A Hf atom (bonded to 6 O at 2.04 to 2.50 Å and 1 N at 2.22 Å; bonded to the added N; 3.0 Å into the amorphous HfO2 from the electrode's outer plane) at interstitial N (0.9 Å outside the electrode's outer plane) in a stack of amorphous HfO2 MIM capacitor with Pt(111) electrodes was studied in r²SCAN ΔSCF (remark: atoms' shifts narrowly missed their lab check; one small model of the interface; the stack has a lower, rebuilt form; the frozen core made Hf's shifts 21% too large in test molecules), where its core-level Hf 4f binding-energy shift (relative to the same atom without the defect) equals -0.29 eV.
The O–Cd complex (OP–CdGa) in cubic GaP (charge -1, spin 1/2, about C3v symmetry, nucleus: Ga with 1 O at 2.05 Å and 3 P at 2.38 to 2.40 Å, with the most spin, mean of 3 alike) was studied in r²SCAN on HSE06 geometries (remark: this charge is never the stable one; probably depends on the cell's size; the isotropic part lacks core polarization; in a test radical the isotropic part was over 25% off the all-electron value), where its isotropic ⁶⁹Ga hyperfine coupling a equals 663 MHz and its axial ⁶⁹Ga hyperfine coupling b (A∥ = a + 2b) equals 16.6 MHz.
An In atom (bonded to 6 O; 3.63 Å from the defect) at interstitial H (charge -1; as H on metal; nearest metals In at 1.9 Å, In at 1.9 Å, Ga at 2.6 Å, In at 3.2 Å and Ga at 3.3 Å) in amorphous In-Ga mixed oxide with a molar In-to-Ga ratio of 2:1 was studied in r²SCAN (remark: such values missed their lab check, which had only other elements; a learned potential made the glass; usually not the lowest form at this charge; includes a lasting rearrangement of the glass), where its quadrupole coupling C_Q of ¹¹⁵In equals 91 MHz and its field-gradient asymmetry η equals 0.56.
Within HSE06 on r²SCAN geometries, an O atom (bonded to 2 In and 1 Ga; to 2 In and 2 Ga without the defect; 2.51 Å from the defect) at an O vacancy with one H 3.5 Å away (charge -1; as H on metal; the missing O was bonded to 2 In and 1 Ga; the metals nearest to the vacant site are In at 1.7 Å, In at 1.8 Å, In at 2.1 Å, In at 3.0 Å and In at 3.6 Å) in amorphous multicomponent oxide with In, Ga and Zn cations in a mole ratio of 4:1:1 (remark: such values missed their lab check; a learned potential made the glass; it may ionize in a larger cell; metals trap two of the electrons, and in HSE06 such forms are almost never as stable as charge +1) is found to have a quadrupole coupling C_Q of ¹⁷O of 4.72 MHz.